Computed values

When CsMg2Cd2As3 in P-4m2 is calculated with DFT (r2SCAN), the elastic Debye temperature θD is 216.7 K.
We ran DFT (LDA) on orthorhombic LiH2OCl in Pmma, #51 and found that its elastic Debye temperature θD is 470.7 K.